Q: What does B3LYP-D4/C-PCM give for the intermediate in the aqueous cleavage of the Nb-N bond of NbO(OH)2-NHNbO(OH)2 (a cluster model of the oxidised surface of a nitride of Nb) by HF (3 further explicit waters, etchant at 1 mol/L, a path on which the metal first binds the new group; at this point: with the bond whole and a new group other than water on the metal)?
A: The r(Nb–N_leaving) is 2.285 Å, the interatomic distance between Nb and F in the new bond is 1.974 Å and the angle between the newly formed bond and the leaving-group bond is 80 °.

Task: estimate the ωB97X-D3(BJ) result for gaseous Nb(NtBu)H3 (name: (tert-butylimido)trihydridoniobium).
Answer: Nb–N interatomic distance 1.712 Å, center–ligand internuclear distance R(Nb–H) 1.784 Å, H-Nb-H bond angle 116 ° and θ(H–Nb–N) 101 °

Task: estimate the ωB97X-D3(BJ) result for an intermediate of the gas-phase ligand exchange Nb((CH3)3CN)(N(CH3)2)3 + AlH3 → NbH((CH3)3CN)(N(CH3)2)2 + AlH2(N(CH3)2) (singlet, with both the old and the new bonds).
Answer: Nb–N separation for the bond that undergoes scission in the reaction 2.23 Å, Mayer bond order of the Nb–N bond broken in the reaction 0.46, Al–H separation for the bond that undergoes scission in the reaction 1.68 Å, Mayer bond order of the Al–H bond broken in the reaction 0.60, Nb–H separation for the bond created by the reaction 2.05 Å and MBO(Nb–H) for the bond formed during the reaction 0.36

Task: estimate the ωB97X-D3(BJ) result for the Nb(N(CH<sub>3</sub>)<sub>2</sub>)4(SiH<sub>3</sub>) + HN(CH<sub>3</sub>)<sub>2</sub> product channel of the gas-phase Nb(N(CH<sub>3</sub>)<sub>2</sub>)5 + SiH<sub>4</sub> reaction.
Answer: first reactant's reacting Nb–N bond length 2.03 Å, Mayer bond order of the reacting Nb-N bond in the first reactant 0.93, Hirshfeld atomic charge on niobium in reactant 1 0.85 e, R_H–Si (reacting bond in reactant 2) 1.48 Å and H–Si Mayer bond order in the second reactant (reacting bond) 0.96

Q: What does ωB97X-D3(BJ) give for the gas-phase protolysis NbCl5 + HN(CH3)2 → Nb(N(CH3)2)Cl4 + HCl?
A: The distance between the newly bonded Nb and N atoms in the first product is 1.88 Å, the Nb–N Mayer bond order in the first product (new bond) is 1.28, the Hirshfeld charge q(Nb) in the first product is 0.76 e, the length of the new hydrogen–chlorine bond in the second reaction product is 1.28 Å and the Mayer bond order of the second product's new hydrogen–chlorine bond is 0.99.

Task: estimate the B3LYP-D4/C-PCM result for the second transition state in the aqueous cleavage of the Nb-N bond of NbO(OH)2-NHNbO(OH)2 (a cluster model of the oxidised surface of a nitride of Nb) by HF2⁻ (3 further explicit waters, etchant at 1 mol/L, a path on which the metal first binds the new group; at this point: Nb-F forms).
Answer: r(Nb–N_leaving) 2.238 Å, imaginary frequency magnitude 108 cm^-1, internuclear distance of the nascent Nb–F bond 2.872 Å and ∠(incoming group···central atom–leaving group) 92 °

Q: What does ωB97X-D3(BJ) give for the transition state of the gas-phase ligand exchange Nb((CH3)3CN)(N(CH3)2)3 + BH3 → NbH((CH3)3CN)(N(CH3)2)2 + BH2N(CH3)2 (spin multiplicity 1, reaction step 2/2)?
A: The Nb–N separation for the bond that undergoes scission in the reaction is 3.20 Å, the Mayer bond order of the Nb–N bond broken in the reaction is 0.04, the B–H separation for the bond that undergoes scission in the reaction is 1.96 Å, the Mayer bond order of the B–H bond broken in the reaction is 0.17, the Nb–H separation for the bond created by the reaction is 1.81 Å and the MBO(Nb–H) for the bond formed during the reaction is 0.81.